Computed values

orthorhombic intermetallic MgIr₂Pb₂ [#59] | r2SCAN meta-GGA | electronic density of states near the Fermi level (within about 0.2 eV) 0.406 states/eV per atom
C5H7N11O6 [P-1], at 3 GPa | DD-r2SCANH | computed band gap 4.2 eV